DFT results

r²SCAN+rVV10 gives the point defect I_Se in orthorhombic CdCsCuSe2 (space group Cmme) (1 in every 12 substituted) (remark: doubtful: the moment doesn't fit the electron count, so bands are partly filled on this k-mesh) a total spin moment per cell of 0.668 μB and a maximum local spin moment of 0.083 μB. DFT-r2SCAN gives the point defect W_Nb in cubic AlNbV2 (space group Fm-3m) (1 in every 8 substituted) (remark: doubtful: the moment doesn't fit the electron count, so bands are partly filled on this k-mesh) a total spin moment per cell of 0.853 μB and a maximum local spin moment of 2.036 μB. DFT-PBEsol gives a neutral Li interstitial in PbCd5S3Se3 (space group Cm) (36-atom cell) (remark: doubtful) a total spin moment per cell of 0.237 μB and a maximum local spin moment of 0.028 μB. DFT (LDA) gives the point defect Bi_S (site 3 of 3) in rhombohedral ordered ZnS0.6Te0.4 (space group R3m) (1 in every 12 substituted) (remark: doubtful: the moment doesn't fit the electron count, so bands are partly filled on this k-mesh) a total spin moment per cell of 0.555 μB and a maximum local spin moment of 0.186 μB. DFT-HSE06 predicts that a neutral Ar interstitial in MgMoF6 (space group R-3) (32-atom cell) has a total spin moment per cell of 8 μB and a maximum local spin moment of 1.733 μB. HSE06+D3(BJ) gives a neutral Sn-on-S antisite (site 2 of 4) in ZrSnPt2S8 (space group P-3m1) (36-atom cell) a total spin moment per cell of 0.000 μB and a maximum local spin moment of 0.000 μB. AM05 predicts that the point defect Cu_i^0 in trigonal AgCl6CsSn (space group P312) (periodic cell with 27 atoms) has a total spin moment per cell of 1 μB and a maximum local spin moment of 0.238 μB. DFT-PBEsol predicts that the point defect O_Cl in rock-salt potassium chloride (25% O doping) has a total spin moment per cell of 1 μB and a maximum local spin moment of 0.543 μB. DFT-PBEsol predicts that Ni substituting for Cu in CuAs3O8 (space group C2/m) (1 in 4) (remark: doubtful: the moment doesn't fit the electron count, so bands are partly filled on this k-mesh) has a total spin moment per cell of 2.852 μB and a maximum local spin moment of 1.497 μB. DFT-r2SCAN predicts that the point defect Ir_V in shcherbinaite (vanadium pentoxide) (1 in every 8 substituted) has a total spin moment per cell of 2 μB and a maximum local spin moment of 0.773 μB. TASK predicts that the point defect Sn_I in orthorhombic iodosyl trifluoride (space group P212121) (12.5% Sn doping) has a total spin moment per cell of 1 μB and a maximum local spin moment of 0.230 μB. r²SCAN+D3(BJ) gives the point defect Fe_W (next to 6 S) in hexagonal SSeW (space group P-6m2) (1 in every 8 substituted) a total spin moment per cell of 2.071 μB and a maximum local spin moment of 2.566 μB.